Calculated properties

Within PBE, trigonal LaAlO3 (P3m1, No. 156) is found to have a density of 5.145 g/cc, a ⟨dNN⟩ of 2.039 Å, a cell length a of 3.538 Å, a cell parameter along the c axis of 6.367 Å and a mean Al-site bond distance (CN = 4) of 1.980 Å. When LaAlO3 (rhombohedral perovskite, R-3c) is measured, the density is 6.51 g/cm³.

cubic PbTiO3 (starting from the Pm-3m structure) was studied in PBE, where its density equals 8.080 g/cc, its ⟨dNN⟩ equals 2.146 Å, its cell length a equals 3.964 Å and its shortest Pb nearest-neighbor distance equals 2.803 Å. In the lab, it shows a = 3.96 Å (cubic perovskite). In the lab, PbTiO3 (tetragonal, P4mm) shows a density of 7.94 g/cm³ (calculated from crystal structure).

tetragonal WCrO6 (P4212, No. 90) was studied in PBEsol, where its density equals 5.242 g/cc, its ⟨dNN⟩ equals 1.749 Å, its cell length a equals 5.006 Å, its cell parameter along the c axis equals 8.388 Å and its mean Cr-site bond distance (CN = 5) equals 1.760 Å.

Within PBEsol, orthorhombic Hf2ZrSnO8 (Pmm2, No. 25) is found to have a density of 8.679 g/cc, a ⟨dNN⟩ of 2.042 Å, a cell length a of 3.546 Å, a lattice parameter b of 7.176 Å, a cell parameter along the c axis of 5.224 Å and a mean Sn-site bond distance (CN = 4) of 2.043 Å.

cubic WSe3 (Pm-3m, No. 221) was studied in PBE, where its density equals 5.777 g/cc, its ⟨dNN⟩ equals 2.473 Å, its cell length a equals 4.945 Å and its mean Se-site bond distance (CN = 2) equals 2.473 Å.

hexagonal CdSnTe2 (P-6m2, No. 187) was studied in r2SCAN+rVV10, where its density equals 5.003 g/cc, its ⟨dNN⟩ equals 2.857 Å, its cell length a equals 4.458 Å, its cell parameter along the c axis equals 18.76 Å and its average first-shell bond length around the Te site equals 2.884 Å.

delta-AuSn (P63/mmc, No. 194) was studied in PBE, where its density equals 10.98 g/cc, its ⟨dNN⟩ equals 2.872 Å, its cell length a equals 4.414 Å, its cell parameter along the c axis equals 5.659 Å and its mean Au-site bond distance (CN = 8) equals 2.893 Å. Experimentally, it has a density of 11.74 g/cm³ (δ, NiAs type) and a = 4.322, c = 5.523 Å (hP4).

rhombohedral SrZrO3 (R3m, No. 160) was studied in PBEsol, where its density equals 5.312 g/cc, its ⟨dNN⟩ equals 2.162 Å, its cell length a equals 5.835 Å, its cell parameter along the c axis equals 7.216 Å and its mean Zr-site bond distance (CN = 6) equals 2.074 Å. In experiments on SrZrO3 (Pnma), the density is 5.48 g/cm³.

Within PBEsol, orthorhombic IrCuAl (Pmmm, No. 47) is found to have a density of 9.917 g/cc, a ⟨dNN⟩ of 2.439 Å, a cell length a of 2.693 Å, a lattice parameter b of 4.183 Å, a cell parameter along the c axis of 12.61 Å and a mean Ir-site bond distance (CN = 10) of 2.650 Å.

IrAgCuIn (Pmmm) was studied in PBEsol, where its density equals 12.93 g/cc, its ⟨dNN⟩ equals 2.733 Å, its cell length a equals 3.821 Å, its lattice parameter b equals 3.908 Å, its cell parameter along the c axis equals 4.115 Å and its mean Ir-site bond distance (CN = 12) equals 2.792 Å.

trigonal WRu2 (P-3m1, No. 164) was studied in PBE, where its density equals 14.33 g/cc, its ⟨dNN⟩ equals 2.617 Å, its cell length a equals 4.369 Å, its cell parameter along the c axis equals 2.707 Å and its mean Ru-site bond distance (CN = 8) equals 2.724 Å.

BaZrPb2O7 (Imma) was studied in PBEsol, where its density equals 7.861 g/cc, its ⟨dNN⟩ equals 2.193 Å, its cell length a equals 7.439 Å, its lattice parameter b equals 7.690 Å, its cell parameter along the c axis equals 11.15 Å and its mean Pb-site bond distance (CN = 6) equals 2.180 Å.

Within PBE+D3(BJ), trigonal WTa3S7Se (P3m1, No. 156) is found to have a density of 7.573 g/cc, a ⟨dNN⟩ of 2.462 Å, a cell length a of 3.279 Å, a cell parameter along the c axis of 24.26 Å and a mean Ta-site bond distance (CN = 6) of 2.479 Å.

trigonal MgCd7O8 (P3m1, No. 156) was studied in PBEsol, where its density equals 6.245 g/cc, its ⟨dNN⟩ equals 2.143 Å, its cell length a equals 3.560 Å, its cell parameter along the c axis equals 22.75 Å and its mean Cd-site bond distance (CN = 4) equals 2.180 Å.

Within PBE, cubic BaCaTi2O6 (Fm-3m, No. 225) is found to have a density of 4.918 g/cc, a ⟨dNN⟩ of 2.147 Å, a cell length a of 7.929 Å and a mean Ca-site bond distance (CN = 12) of 2.803 Å.

monoclinic Pt2PdRuGe2Si2 (Pm, No. 6) was studied in PBEsol, where its density equals 11.02 g/cc, its ⟨dNN⟩ equals 2.427 Å, its cell length a equals 5.532 Å, its lattice parameter b equals 3.528 Å, its cell parameter along the c axis equals 6.168 Å and its conventional unit cell angle β equals 90.27 deg.